ordered W0.5Mo0.5SeTe in P3m1, #156, under 1.5 GPa pressure
functional: PBE+D3(BJ)
atomic volume: 21.3 Å³ per atom

ordered In0.5Al0.5Sb in P-4m2, #115
functional: PBE
remark: without LO-TO splitting
top zone-centre optical mode: 301 cm⁻¹

In1 Na5 S2 Se2 in P2_1, #4
functional: PBE
remark: doubtful: it includes the strain energy of another functional's geometry
ΔEf: -1.01 eV per atom

Cu1 In1 S1 Se1 in P3m1, #156
functional: LDA
D(E) averaged from about 0.2 eV below to about 0.2 eV above EF: 0.194 states/eV per atom
average electron speed at the Fermi level: 2.700 10⁵ m/s

Bi2 Ge1 Te4, sheet, in-plane strain: +0.5%, biaxial
functional: HSE06
remark: doubtful
electron affinity (EA): 4.16 eV

InGaAl2Se6 in R3
functional: optB88-vdW
atomic volume: 23.1 Å³ per atom

HfTiO4 in I-4m2, +1% biaxial strain in the (110) plane
functional: RPBE
atomic volume: 13.4 Å³ per atom

Sc2AlGaO6 in R3, +3.6% biaxial strain in the (0001) plane, other dimensions held
functional: PBE
me*: 0.53 m0

ordered Hf0.5Ti0.5WSi2 in Pmm2, #25, under 10 GPa pressure
functional: PBEsol
atomic volume: 14.3 Å³ per atom

cubic calcium titanate
functional: HSE06
computed bandgap: 3.27 eV
measured: CaTiO3 (Pnma): band gap 3.4 eV (ceramic, approximate)

Li1 Nb2 O6 Sr1 in Cmmm, #65
functional: PBE
ΔEf: -2.70 eV per atom

Lu1 O8 Sc1 Ta2 in P2, #3
functional: HSE06
computed lowest direct band-gap energy E_dir: 5.668 eV